Computed values

## a-SiO2 (4.1 OH/nm²), band of the bend of OH bonded to Si (one mode per cell) at the reacting site after the step O-H* + SiPh(OMe)3 → O-SiPh(OMe)2* + MeOH, in-plane cell area of 1.5 nm²
rev-vdW-DF2 results
remark: not checked against measurements; one small patch, and a learned potential made the glass; the product may have lower forms
infrared intensity (per cell, field normal to the surface): 23 km/mol

## InGaZnO4 in the amorphous phase, Zn atom (bonded to 5 O; 3.60 Å from the defect) at an O vacancy holding one H (charge -1; as H on metal; the missing O was bonded to 3 In and 1 Ga; nearest metals Ga at 1.5 Å, Zn at 1.9 Å, Ga at 2.2 Å, Zn at 3.2 Å and Ga at 3.3 Å)
LAK on r²SCAN geometries results
remark: such values missed their lab check; a learned potential made the glass; metals trap two of the electrons, and in HSE06 such forms are almost never as stable as charge +1
quadrupole coupling C_Q of ⁶⁷Zn: 18.2 MHz

## otherwise H-covered Ge(001)-2×1, reaction H2S(g) → SH* + H* (dissociative adsorption) at the two atoms of one dimer (bare Ge and bare Ge), 2.56 nm² cell
r²SCAN+rVV10 results
S-Ge distance at the transition state (a bond that the reaction forms): 2.45 Å
H-Ge distance at the transition state (a bond that the reaction forms): 1.97 Å
S-H distance at the transition state (a bond that the reaction breaks): 1.59 Å
lower bound on the transition state's imaginary frequency: 654 cm-1

## one Cr atom on a free-standing pristine PtSe2 monolayer with the octahedral 1T structure
r²SCAN+rVV10 results
remark: not checked against measurements; may not be converged; assumes that the spin changes freely
barrier to pass through the sheet from its deepest site: 1.45 eV

## first intermediate in the aqueous cleavage of the Ti-N bond of Ti(OH)3-NHTi(OH)3 (a cluster model of the oxidised surface of a nitride of Ti) by H2SO4, 3 further explicit waters, etchant at 1 mol/L, its parts already together, a path on which the metal first binds the new group; at this point: with the bond whole and a new group other than water on the metal
ωB97M-V/SMD//B3LYP-D4 results
Ti-N Wiberg bond order (bond to the leaving group): 0.51
intrinsic atomic orbital charge on the central Ti: 1.46 e
intrinsic atomic orbital charge on the leaving N: -0.91 e

## the reaction CH2CH* → CH2C* + H* on Al/Sc-terminated Al3Sc(111)
harmonic transition-state theory on RPBE//rev-vdW-DF2 results
log10 of the forward rate constant in s⁻¹ (200 °C): 4.7
log10 of the forward rate constant in s⁻¹ (300 °C): 6.3
log10 of the forward rate constant in s⁻¹ (400 °C): 7.4
log10 of the backward rate constant in s⁻¹ (300 °C, per site at unit coverages): 3.9

## reaction Mo(CH3C(CH2)(CH3)N)((CH3)3CN)* → Mo((CH3)3CN)* + CH3C(CH2)(CH3)N* on Si-terminated hexagonal MoSi2(10-11)
r²SCAN+rVV10//rev-vdW-DF2 results
remark: this method puts whole depositions too far uphill
reaction energy (each species adsorbed separately): -0.09 eV

## silicon nitride wet-etch step in which two HF molecules cleave the Si-N bond of the model cluster SiF3-NHSiH3 in water, 3 more waters included explicitly, 1 mol dm⁻³ etchant with its components already associated, proceeds associatively
PBE0-D3(BJ)/SMD//B3LYP-D4 results
remark: this method missed its lab check; the change with temperature is unreliable; rough, as its top isn't a saddle; ωB97M-V's Si-N barriers are far below those from measured etch rates
log10 of the Eyring rate per bond in s⁻¹ (80 °C, 1 mol/L of preassociated etchant): 6.6

## gas-phase reaction CuI → Cu + I
a collision-limit estimate on ωB97M(2)//PBE0-D3(BJ) results
remark: not checked against measurements
log10 of an upper bound on the high-pressure rate constant in s⁻¹ (200 °C): -15.9
log10 of an upper bound on the high-pressure rate constant in s⁻¹ (300 °C): -10.6
log10 of an upper bound on the high-pressure rate constant in s⁻¹ (400 °C): -6.9

## CoH(PF3)3* → Co(PF3)3* + H* on the Si-terminated CoSi2(111) surface
harmonic transition-state theory on rev-vdW-DF2 results
remark: this method missed its lab check on barriers
log10 of the forward rate constant in s⁻¹ (200 °C): 8.9
log10 of the forward rate constant in s⁻¹ (300 °C): 9.5
log10 of the forward rate constant in s⁻¹ (400 °C): 10.0
log10 of the backward rate constant in s⁻¹ (300 °C, per site at unit coverages): 7.8

## amorphous mixed oxide of indium, gallium and zinc in the atomic proportions 3:1:2, O atom (bonded to 1 In, 1 Ga and 2 Zn; 3.90 Å from the defect) at an O vacancy holding one H (charge +1; as H on metal; the missing O was bonded to 2 In, 1 Ga and 1 Zn; nearest metals Zn at 1.8 Å, In at 2.0 Å, In at 2.1 Å, Ga at 2.8 Å and Ga at 3.5 Å)
LAK on r²SCAN geometries results
remark: such values missed their lab check; a learned potential made the glass
quadrupole coupling C_Q of ¹⁷O: -2.45 MHz

## amorphous Al2O3 surface with an OH density of 7.2 nm⁻², full inhibitor layer of CF3C2H4SH (bound by CF3C2H4SH + OH* → C3H4SF3* + H2O), A = 1.11 nm², θ = 2.7 molecules nm⁻²
ωB97M-V//r²SCAN+rVV10 results
remark: r2SCAN+rVV10 missed its lab check on layers' densities and losses; one patch of a glass that a learned potential made; the full layer is unfavourable at 200 °C and 100 Pa; the slab has a lower form
mean reaction energy per molecule: -0.04 eV
reaction energy of putting back the most weakly held molecule: 0.17 eV

## Ni(acac)2 adsorbed on Al/Ni-terminated NiAl(110), acac: acetylacetonate
detailed balance with unit sticking on optB88-vdW//rev-vdW-DF2 results
remark: the same calculation in rev-vdW-DF2 missed its lab check on binding energies
log10 of the desorption rate constant in s⁻¹ (200 °C): -3.6
log10 of the desorption rate constant in s⁻¹ (300 °C): 0.1
log10 of the desorption rate constant in s⁻¹ (400 °C): 2.6

## amorphous TiO2 with 4.1 OH per nm², reaction O-H* + Ru(EtCp)(NC4H4) → O-Ru(NC4H4)* + EtCpH (Ru(EtCp)(NC4H4) = (ethylcyclopentadienyl)(pyrrolyl)ruthenium), 1.46 nm² cell, gas at 10 Pa
transition-state theory on rev-vdW-DF2//r²SCAN+rVV10 results
remark: this method missed its lab check on sticking probabilities; one patch of a glass that a learned potential made; the saddle may be that of another motion; with estimated vibrations
log10 of the rate constant of the reaction from the adsorbed state in s⁻¹ (250 °C): -5.1

## the aqueous cleavage of the Si-Si bond of Si(OH)-Si at a corner of a ten-atom cage cut from silicon and capped with H, as on a (111) face (a cluster model of silicon) by HF, 3 further explicit waters, etchant at 1 mol/L, associative path
r²SCAN-D4/SMD//B3LYP-D4 results
remark: this method missed its lab check; no saddle was found, so a constrained structure stands in for it
Gibbs energy of the second transition state relative to the separated reactants (Si-Si breaks, 25 °C): 86.4 kJ/mol

## polar orthorhombic (Pca21) HfO2 with La on 6.25% of the cation sites and Ta on 6.25% of the cation sites, (001) film at -2% biaxial strain, one quasi-random Hf28La2Ta2O64 cell
r²SCAN+rVV10 results
mean Born effective charge of La: 4.37 e
mean Born effective charge of Hf: 5.23 e
mean Born effective charge of Ta: 6.21 e
mean Born effective charge of O: -2.62 e